Simulation summary

Within r²SCAN, an O atom (bonded to 2 Ga and 1 Zn; 3.72 Å from the defect) at an O vacancy holding two H (charge +2; as one H on metal and a hydroxyl; the missing O was bonded to 2 In, 1 Ga and 1 Zn; nearest metals Zn at 2.0 Å, Ga at 2.1 Å, In at 2.5 Å, In at 2.9 Å and Ga at 3.2 Å) in In-Ga-Zn oxide (amorphous, 1:2:1 metal atomic ratio) (remark: not checked against measurements; a learned potential made the glass; without the cell's charged background, about 0.2 eV higher per unit of positive charge; with the core hole its sign may differ) is found to have an initial-state O 1s binding-energy shift (relative to its element's mean in the defect-free film) of 0.28 eV and an initial-state O 1s binding-energy shift (relative to the same atom without the defect) of -0.06 eV.
Within r²SCAN, an O atom (bonded to 2 In and 2 Zn; 2.45 Å from the defect) at an O vacancy holding two H (charge +2; as one H on metal and a hydroxyl; the missing O was bonded to 2 In and 1 Zn; nearest metals In at 2.1 Å, Zn at 2.1 Å, In at 2.2 Å, Ga at 2.9 Å and Zn at 3.4 Å) in amorphous InGaZnO4 (cooled at 3 K/ps) (remark: not checked against measurements; a learned potential made the glass; without the cell's charged background, about 0.2 eV higher per unit of positive charge; with the core hole its sign may differ) is found to have an initial-state O 1s binding-energy shift (relative to its element's mean in the defect-free film) of 0.35 eV and an initial-state O 1s binding-energy shift (relative to the same atom without the defect) of 0.65 eV.
An O atom (bonded to 1 Ga and 2 Zn; 3.34 Å from the defect) at interstitial H (charge -1; as a hydroxyl; nearest metals Zn at 2.4 Å, Zn at 2.4 Å, Ga at 3.1 Å, In at 3.4 Å and Ga at 3.4 Å) in In-Ga-Zn oxide (amorphous, 1:1:4 metal atomic ratio) was studied in r²SCAN (remark: not checked against measurements; a learned potential made the glass; metals trap two of the electrons, and in HSE06 such forms are almost never as stable as charge +1; without the cell's charged background, about 0.2 eV higher per unit of positive charge; with the core hole its sign may differ), where its initial-state O 1s binding-energy shift (relative to its element's mean in the defect-free film) equals -0.14 eV and its initial-state O 1s binding-energy shift (relative to the same atom without the defect) equals 0.13 eV.
Within r²SCAN, an O atom (bonded to 2 In and 1 Ga; 2.89 Å from the defect) at interstitial H (charge +1; as a hydroxyl; nearest metals Zn at 2.4 Å, In at 2.5 Å, In at 2.7 Å, Ga at 3.0 Å and In at 3.0 Å) in In-Ga-Zn oxide (amorphous, 3:1:2 metal atomic ratio) (remark: not checked against measurements; a learned potential made the glass; without the cell's charged background, about 0.2 eV higher per unit of positive charge; with the core hole its sign may differ) is found to have an initial-state O 1s binding-energy shift (relative to its element's mean in the defect-free film) of -0.05 eV and an initial-state O 1s binding-energy shift (relative to the same atom without the defect) of 0.06 eV.
Within r²SCAN, an O atom (bonded to 2 In and 1 Zn; 3.37 Å from the defect) at an O vacancy holding one H (charge +1; as H on metal; the missing O was bonded to 3 In; nearest metals In at 2.1 Å, In at 2.1 Å, In at 2.6 Å, In at 3.3 Å and Zn at 3.5 Å) in In-Ga-Zn oxide (amorphous, 2:1:2 metal atomic ratio) (remark: not checked against measurements; a learned potential made the glass; without the cell's charged background, about 0.2 eV higher per unit of positive charge; with the core hole its sign may differ) is found to have an initial-state O 1s binding-energy shift (relative to its element's mean in the defect-free film) of -0.48 eV and an initial-state O 1s binding-energy shift (relative to the same atom without the defect) of 0.10 eV.
Within r²SCAN, an O atom (bonded to 2 Ga and 1 Zn; 3.52 Å from the defect) at interstitial H (charge -1; as H on metal; nearest metals Ga at 1.6 Å, Ga at 1.7 Å, Ga at 2.9 Å, Ga at 3.1 Å and Ga at 3.2 Å) in In-Ga-Zn oxide (amorphous, 1:4:1 metal atomic ratio) (remark: not checked against measurements; a learned potential made the glass; usually not the lowest form at this charge; without the cell's charged background, about 0.2 eV higher per unit of positive charge; with the core hole its sign may differ) is found to have an initial-state O 1s binding-energy shift (relative to its element's mean in the defect-free film) of -0.28 eV and an initial-state O 1s binding-energy shift (relative to the same atom without the defect) of -1.03 eV.
Within r²SCAN, an O atom (bonded to 4 In; 3.98 Å from the defect) at an O vacancy (charge +2; the missing O was bonded to 4 In; nearest metals In at 2.2 Å, In at 2.4 Å, In at 2.4 Å, In at 2.7 Å and In at 4.0 Å) in In2O3 in the amorphous state (remark: not checked against measurements; a learned potential made the glass; without the cell's charged background, about 0.2 eV higher per unit of positive charge; with the core hole its sign may differ) is found to have an initial-state O 1s binding-energy shift (relative to its element's mean in the defect-free film) of 0.07 eV and an initial-state O 1s binding-energy shift (relative to the same atom without the defect) of -0.26 eV.
An O atom (bonded to 4 Zn; 3.86 Å from the defect) at interstitial H (charge -1; as a hydroxyl; nearest metals Zn at 2.2 Å, In at 2.4 Å, Zn at 2.5 Å, In at 2.6 Å and Zn at 2.6 Å) in amorphous In-Zn oxide (In:Zn = 1:3) was studied in r²SCAN (remark: not checked against measurements; a learned potential made the glass; it may ionize in a larger cell; metals trap two of the electrons, and in HSE06 such forms are almost never as stable as charge +1; includes a lasting rearrangement of the glass; without the cell's charged background, about 0.2 eV higher per unit of positive charge; with the core hole its sign may differ), where its initial-state O 1s binding-energy shift (relative to its element's mean in the defect-free film) equals -0.17 eV and its initial-state O 1s binding-energy shift (relative to the same atom without the defect) equals 0.19 eV.
Within r²SCAN, an O atom (bonded to 3 In; to 4 In without the defect; 2.79 Å from the defect) at interstitial H (charge +1; as a hydroxyl; nearest metals Zn at 2.6 Å, In at 2.7 Å, In at 2.7 Å, In at 2.9 Å and Zn at 2.9 Å) in In-Ga-Zn oxide (amorphous, 5:1:6 metal atomic ratio) (remark: not checked against measurements; a learned potential made the glass; without the cell's charged background, about 0.2 eV higher per unit of positive charge; with the core hole its sign may differ) is found to have an initial-state O 1s binding-energy shift (relative to its element's mean in the defect-free film) of -0.05 eV and an initial-state O 1s binding-energy shift (relative to the same atom without the defect) of -0.04 eV.
An O atom (bonded to 3 In and 1 Zn; 3.91 Å from the defect) at an O vacancy holding one H (charge -1; as H on metal; the missing O was bonded to 2 In and 1 Ga; nearest metals In at 1.7 Å, In at 1.8 Å, In at 2.1 Å, In at 3.0 Å and In at 3.6 Å) in In-Ga-Zn oxide (amorphous, 4:1:1 metal atomic ratio) was studied in r²SCAN (remark: not checked against measurements; a learned potential made the glass; it may ionize in a larger cell; metals trap two of the electrons, and in HSE06 such forms are almost never as stable as charge +1; without the cell's charged background, about 0.2 eV higher per unit of positive charge; with the core hole its sign may differ), where its initial-state O 1s binding-energy shift (relative to its element's mean in the defect-free film) equals 0.03 eV and its initial-state O 1s binding-energy shift (relative to the same atom without the defect) equals 0.04 eV.
An O atom (bonded to 2 In and 1 Ga; 2.55 Å from the defect) at interstitial H (charge -1; as a hydroxyl; nearest metals In at 2.6 Å, Ga at 2.8 Å, Ga at 2.8 Å, In at 2.9 Å and Ga at 3.0 Å) in amorphous In-Ga oxide (In:Ga = 3:1) was studied in r²SCAN (remark: not checked against measurements; a learned potential made the glass; it may ionize in a larger cell; metals trap two of the electrons, and in HSE06 such forms are almost never as stable as charge +1; without the cell's charged background, about 0.2 eV higher per unit of positive charge; with the core hole its sign may differ), where its initial-state O 1s binding-energy shift (relative to its element's mean in the defect-free film) equals -0.29 eV and its initial-state O 1s binding-energy shift (relative to the same atom without the defect) equals -0.20 eV.
Within r²SCAN, an O atom (bonded to 3 In and 1 Zn; 2.78 Å from the defect) at an O vacancy (charge 0; the missing O was bonded to 3 In and 1 Zn; nearest metals In at 1.8 Å, Zn at 2.4 Å, In at 2.6 Å, In at 2.7 Å and In at 3.0 Å) in amorphous indium zinc oxide with an atomic In:Zn ratio of 5:1 (remark: not checked against measurements; a learned potential made the glass; it may ionize in a larger cell; with the core hole its sign may differ) is found to have an initial-state O 1s binding-energy shift (relative to its element's mean in the defect-free film) of 0.81 eV and an initial-state O 1s binding-energy shift (relative to the same atom without the defect) of 0.43 eV.
An O atom (bonded to 3 In and 1 Zn; 2.62 Å from the defect) at an O vacancy holding two H (charge 0; as two H on metals; the missing O was bonded to 3 In and 1 Zn; nearest metals In at 2.0 Å, In at 2.2 Å, In at 2.3 Å, Zn at 3.1 Å and Ga at 3.6 Å) in In-Ga-Zn oxide (amorphous, 2:1:1 metal atomic ratio) was studied in r²SCAN (remark: not checked against measurements; a learned potential made the glass; with the core hole its sign may differ), where its initial-state O 1s binding-energy shift (relative to its element's mean in the defect-free film) equals 0.80 eV and its initial-state O 1s binding-energy shift (relative to the same atom without the defect) equals -0.42 eV.
An O atom (bonded to 2 In and 1 Ga; 3.77 Å from the defect) at an O vacancy (charge +2; the missing O was bonded to 2 In, 1 Ga and 1 Zn; nearest metals Ga at 1.7 Å, Zn at 2.1 Å, In at 2.4 Å, In at 2.5 Å and In at 3.5 Å) in In-Ga-Zn oxide (amorphous, 2:3:1 metal atomic ratio) was studied in r²SCAN (remark: not checked against measurements; a learned potential made the glass; includes a lasting rearrangement of the glass; without the cell's charged background, about 0.2 eV higher per unit of positive charge; with the core hole its sign may differ), where its initial-state O 1s binding-energy shift (relative to its element's mean in the defect-free film) equals 0.20 eV and its initial-state O 1s binding-energy shift (relative to the same atom without the defect) equals 0.17 eV.
An O atom (bonded to 2 In and 2 Zn; 3.18 Å from the defect) at interstitial H (charge +1; as a hydroxyl; nearest metals Zn at 2.3 Å, In at 2.6 Å, In at 2.6 Å, Zn at 2.6 Å and In at 3.0 Å) in In-Ga-Zn oxide (amorphous, 4:2:3 metal atomic ratio) was studied in r²SCAN (remark: not checked against measurements; a learned potential made the glass; the structure isn't a minimum in HSE06; includes a lasting rearrangement of the glass; without the cell's charged background, about 0.2 eV higher per unit of positive charge; with the core hole its sign may differ), where its initial-state O 1s binding-energy shift (relative to its element's mean in the defect-free film) equals -0.73 eV and its initial-state O 1s binding-energy shift (relative to the same atom without the defect) equals -0.17 eV.
Within r²SCAN, an O atom (bonded to 2 Ga and 1 Zn; to 2 Ga and 2 Zn without the defect; 2.80 Å from the defect) at an O vacancy (charge 0; the missing O was bonded to 1 Ga and 2 Zn; nearest metals Ga at 1.5 Å, Zn at 1.6 Å, Zn at 2.6 Å, Ga at 2.9 Å and Zn at 3.7 Å) in amorphous In-Ga-Zn oxide (In:Ga:Zn = 1:3:6) (remark: not checked against measurements; a learned potential made the glass; includes a lasting rearrangement of the glass; with the core hole its sign may differ) is found to have an initial-state O 1s binding-energy shift (relative to its element's mean in the defect-free film) of -0.11 eV and an initial-state O 1s binding-energy shift (relative to the same atom without the defect) of -0.66 eV.
Within r²SCAN, an O atom (bonded to 2 In, 1 Ga and 1 Zn; 2.78 Å from the defect) at an O vacancy holding two H (charge +2; as one H on metal and a hydroxyl; the missing O was bonded to 3 In and 1 Zn; nearest metals In at 1.9 Å, In at 2.3 Å, Zn at 2.6 Å, In at 2.8 Å and In at 3.4 Å) in In-Ga-Zn oxide (amorphous, 10:1:1 metal atomic ratio) (remark: not checked against measurements; a learned potential made the glass; without the cell's charged background, about 0.2 eV higher per unit of positive charge; with the core hole its sign may differ) is found to have an initial-state O 1s binding-energy shift (relative to its element's mean in the defect-free film) of -0.45 eV and an initial-state O 1s binding-energy shift (relative to the same atom without the defect) of 0.03 eV.
Within r²SCAN, an O atom (bonded to 3 Ga; 3.21 Å from the defect) at interstitial H (charge -1; as a hydroxyl; nearest metals Ga at 2.6 Å, Ga at 2.6 Å, Ga at 2.8 Å, Ga at 2.8 Å and Ga at 2.9 Å) in Ga2O3 in the amorphous state (remark: not checked against measurements; a learned potential made the glass; metals trap two of the electrons, and in HSE06 such forms are almost never as stable as charge +1; without the cell's charged background, about 0.2 eV higher per unit of positive charge; with the core hole its sign may differ) is found to have an initial-state O 1s binding-energy shift (relative to its element's mean in the defect-free film) of -0.31 eV and an initial-state O 1s binding-energy shift (relative to the same atom without the defect) of -0.51 eV.
An O atom (bonded to 1 In, 1 Ga and 2 Zn; 3.95 Å from the defect) at an O vacancy holding two H (charge +2; as one H on metal and a hydroxyl; the missing O was bonded to 2 In and 1 Zn; nearest metals In at 2.0 Å, In at 2.1 Å, Zn at 2.3 Å, In at 3.2 Å and Zn at 3.3 Å) in In-Ga-Zn oxide (amorphous, 5:1:3 metal atomic ratio) was studied in r²SCAN (remark: not checked against measurements; a learned potential made the glass; without the cell's charged background, about 0.2 eV higher per unit of positive charge; with the core hole its sign may differ), where its initial-state O 1s binding-energy shift (relative to its element's mean in the defect-free film) equals -0.16 eV and its initial-state O 1s binding-energy shift (relative to the same atom without the defect) equals 0.06 eV.
An O atom (bonded to 1 Ga and 3 Zn; 3.19 Å from the defect) at an O vacancy holding one H (charge -1; as H on metal; the missing O was bonded to 2 Ga and 1 Zn; nearest metals Zn at 1.6 Å, Ga at 1.8 Å, Zn at 3.0 Å, Ga at 3.2 Å and Zn at 3.3 Å) in amorphous gallium zinc oxide with an atomic Ga:Zn ratio of 1:2 was studied in r²SCAN (remark: not checked against measurements; a learned potential made the glass; metals trap two of the electrons, and in HSE06 such forms are almost never as stable as charge +1; without the cell's charged background, about 0.2 eV higher per unit of positive charge; with the core hole its sign may differ), where its initial-state O 1s binding-energy shift (relative to its element's mean in the defect-free film) equals 0.06 eV and its initial-state O 1s binding-energy shift (relative to the same atom without the defect) equals -0.48 eV.
An O atom (bonded to 1 In, 1 Ga and 1 Zn; to 2 In, 1 Ga and 1 Zn without the defect; 3.72 Å from the defect) at interstitial H (charge -1; as a hydroxyl; nearest metals Zn at 2.5 Å, Ga at 2.5 Å, In at 2.7 Å, Ga at 2.8 Å and Ga at 2.8 Å) in In-Ga-Zn oxide (amorphous, 2:2:1 metal atomic ratio) was studied in r²SCAN (remark: not checked against measurements; a learned potential made the glass; metals trap two of the electrons, and in HSE06 such forms are almost never as stable as charge +1; without the cell's charged background, about 0.2 eV higher per unit of positive charge; with the core hole its sign may differ), where its initial-state O 1s binding-energy shift (relative to its element's mean in the defect-free film) equals -0.09 eV and its initial-state O 1s binding-energy shift (relative to the same atom without the defect) equals -0.70 eV.